Computed values

Compound & Symmetry & Case & Functional & Median mean free path of heat-carrying phonons [nm] & Thermal-conductivity-weighted median phonon group velocity [km s⁻¹] & Median lifetime of heat-carrying phonons [ps] \\
\hline
Hf$_3$Ni$_4$Bi$_2$Sb$_2$ & No. 121 & T = 300 K & DFT (r2SCAN) & 130 & 2.2 & 48 \\
olivine-type Mn$_2$SiSe$_4$ & - & T = 600 K & DFT (r2SCAN) & 11 & 2.1 & 4.4 \\